C (Fd-3m), Al on C's site next to a vacancy of C, charge -1, spin 1, about D3d symmetry, nucleus: C with 4 C at 1.53 to 1.55 Å, 2.45 Å from the atom with the most spin, mean of 12 alike by r2SCAN on HSE06 geometries (remark: in a test radical the isotropic part was over 25% off the all-electron value) -> isotropic ¹³C hyperfine coupling constant 5.58 MHz, axial component b of the carbon-13 hyperfine tensor (A∥ = a + 2b) 1.36 MHz